Computed values

According to r2SCAN, PtZr6N4 (Cmcm) has a mean Bader charge (Pt) of -2.48 e, a mean Bader charge (Zr) of 1.72 e and a mean Bader charge (N) of -1.97 e.

At the r2SCAN+rVV10 level, Sr₃BrCl₅ (C2/m, No. 12) shows a mean Bader charge (Sr) of 1.64 e, a mean Bader charge (Br) of -0.79 e and a mean Bader charge (Cl) of -0.82 e.

At the r2SCAN level, Mg₃Pt₄Al₇ (C2/m, No. 12) shows a mean Bader charge (Mg) of 1.62 e, a mean Bader charge (Pt) of -3.87 e and a mean Bader charge (Al) of 1.52 e.

At the r2SCAN level, Mg₅Pd₃Ag (P6₃/mcm, No. 193) shows a mean Bader charge (Mg) of 1.54 e, a mean Bader charge (Pd) of -2.28 e and a mean Bader charge (Ag) of -0.84 e.

According to r2SCAN, ZrV₂Ru₃ (P4/mmm, No. 123) has a mean Bader charge (Zr) of 1.32 e, a mean Bader charge (V) of 1.14 e and a mean Bader charge (Ru) of -1.20 e.

According to r2SCAN, Li5TcO6 (C2/m) has a mean Bader charge (Li) of 0.90 e, a mean Bader charge (Tc) of 2.72 e and a mean Bader charge (O) of -1.20 e.

At the r2SCAN level, Ba₂RuO₅ (P4/mmm, No. 123) shows a mean Bader charge (Ba) of 1.63 e, a mean Bader charge (Ru) of 2.23 e and a mean Bader charge (O) of -1.10 e.

At the r2SCAN level, ordered Ga₀.₈₇₅Al₀.₁₂₅ (Fm3̄m, No. 225) shows a mean Bader charge (Ga) of -0.09 e and a mean Bader charge (Al) of 0.64 e.

At the r2SCAN+rVV10 level, ZnGa2Br8 (C2/m) shows a mean Bader charge (Zn) of 1.09 e, a mean Bader charge (Ga) of 1.40 e and a mean Bader charge (Br) of -0.49 e.

According to r2SCAN+U, Ba₂CaBi₂CuF₁₄ (C2/c, No. 15) has a mean Bader charge (Ba) of 1.76 e, a mean Bader charge (Ca) of 1.70 e, a mean Bader charge (Bi) of 2.23 e, a mean Bader charge (Cu) of 1.43 e and a mean Bader charge (F) of -0.79 e.

At the r2SCAN level, Ti₂TaRh₃ (P4/mmm, No. 123) shows a mean Bader charge (Ti) of 1.44 e, a mean Bader charge (Ta) of 1.06 e and a mean Bader charge (Rh) of -1.32 e.

At the r2SCAN level, CuAg₂Zn₅ (I4/mmm, No. 139) shows a mean Bader charge (Cu) of -0.23 e, a mean Bader charge (Ag) of -0.23 e and a mean Bader charge (Zn) of 0.14 e.

At the r2SCAN level, URuGa₅ (P4/mmm, No. 123) shows a mean Bader charge (U) of 1.24 e, a mean Bader charge (Ru) of -0.94 e and a mean Bader charge (Ga) of -0.06 e.

According to r2SCAN, Sr2InZrO6 (P21/c) has a mean Bader charge (Sr) of 1.63 e, a mean Bader charge (In) of 1.97 e, a mean Bader charge (Zr) of 2.62 e and a mean Bader charge (O) of -1.31 e.

At the r2SCAN+U level, Cs₂NiF₅ (P4/mmm, No. 123) shows a mean Bader charge (Cs) of 0.93 e, a mean Bader charge (Ni) of 1.72 e and a mean Bader charge (F) of -0.72 e.

At the r2SCAN level, Ca₂LaAu₃ (Cmmm, No. 65) shows a mean Bader charge (Ca) of 1.40 e, a mean Bader charge (La) of 1.48 e and a mean Bader charge (Au) of -1.42 e.

According to r2SCAN, AgZn₆Ga (R3̄, No. 148) has a mean Bader charge (Ag) of -0.36 e, a mean Bader charge (Zn) of 0.08 e and a mean Bader charge (Ga) of -0.14 e.

According to r2SCAN, Tl₃Pu₂VS₆ (C2/m, No. 12) has a mean Bader charge (Tl) of 0.60 e, a mean Bader charge (Pu) of 1.82 e, a mean Bader charge (V) of 1.49 e and a mean Bader charge (S) of -1.15 e.

According to r2SCAN, BaCuScS₃ (Cmcm, No. 63) has a mean Bader charge (Ba) of 1.48 e, a mean Bader charge (Cu) of 0.44 e, a mean Bader charge (Sc) of 1.86 e and a mean Bader charge (S) of -1.26 e.

At the r2SCAN level, Zr5AuSb3 (P63/mcm) shows a mean Bader charge (Zr) of 1.21 e, a mean Bader charge (Au) of -1.39 e and a mean Bader charge (Sb) of -1.55 e.

At the r2SCAN+rVV10 level, AgSb2Se4 (C2/m) shows a mean Bader charge (Ag) of 0.40 e, a mean Bader charge (Sb) of 1.02 e and a mean Bader charge (Se) of -0.61 e.

According to r2SCAN, CaMg₂Cu₃ (P6₃/mmc, No. 194) has a mean Bader charge (Ca) of 1.33 e, a mean Bader charge (Mg) of 1.45 e and a mean Bader charge (Cu) of -1.41 e.

At the r2SCAN level, MgHfTi (P4/nmm, No. 129) shows a mean Bader charge (Mg) of 0.77 e, a mean Bader charge (Hf) of -1.11 e and a mean Bader charge (Ti) of 0.34 e.

At the r2SCAN level, Nb₃ZnC₂ (P6₃/mmc, No. 194) shows a mean Bader charge (Nb) of 1.44 e, a mean Bader charge (Zn) of -0.60 e and a mean Bader charge (C) of -1.86 e.